{"formula": "BaCu2In", "sg": "R-3m", "xc": "r2SCAN+rVV10", "formation energy per atom [eV per atom]": -0.2}
{"formula": "Th3Se3H3IBr2", "sg": "Cm", "xc": "r2SCAN+D3(BJ)", "formation energy per atom [eV per atom]": -1.7}
{"formula": "LaIrCu", "sg": "P-6m2", "xc": "GAM", "remark": "doubtful: it relaxed to a cell whose proportions differ from the given one's by over 8%", "formation energy per atom [eV per atom]": -0.1}
{"formula": "Mg2Al2Se5", "sg": "P-3m1", "xc": "LDA", "formation energy per atom [eV per atom]": -1.0}
{"formula": "cubic InMgRhTi", "sg": "F-43m, #216", "xc": "LDA", "formation energy per atom [eV per atom]": -0.4}
{"formula": "tetragonal FrO4TaTl2", "sg": "I-42m, #121", "xc": "LDA", "formation energy per atom [eV per atom]": -2.0}
{"formula": "tetragonal BeLi2S4Sn", "sg": "I-4, #82", "xc": "optB88-vdW", "formation energy per atom [eV per atom]": -1.1}
{"formula": "LaNiRuSi2", "sg": "I-4m2", "xc": "r²SCAN", "formation energy per atom [eV per atom]": -0.8}
{"formula": "cubic C4HfV3", "sg": "Pm-3m, #221", "xc": "PBEsol", "formation energy per atom [eV per atom]": -0.5}
{"formula": "tetragonal CaCuGe2Ru", "sg": "I-4m2, #119", "xc": "HSE06", "formation energy per atom [eV per atom]": -0.4}
{"formula": "NaBa2TaO5", "sg": "Immm", "xc": "LDA", "remark": "doubtful: it includes the strain energy of another functional's geometry", "formation energy per atom [eV per atom]": -2.9}
{"formula": "monoclinic S2Se2Te2Zr3", "sg": "Cm, #8", "xc": "vdW-DF-cx", "remark": "doubtful: it includes the strain energy of another functional's geometry", "formation energy per atom [eV per atom]": -1.3}
{"formula": "Rb2NaTeH", "sg": "P4/mmm", "xc": "PBEsol", "formation energy per atom [eV per atom]": -0.6}
{"formula": "orthorhombic Au4InSn3", "sg": "Pmm2, #25", "xc": "HSE06", "formation energy per atom [eV per atom]": -0.2}
{"formula": "tetragonal Ni2VZn", "sg": "P4/mmm, #123", "xc": "SCAN+rVV10", "formation energy per atom [eV per atom]": -0.2}
{"formula": "hexagonal N3Ta2Ti", "sg": "P-62c, #190", "xc": "r²SCAN", "formation energy per atom [eV per atom]": -1.5}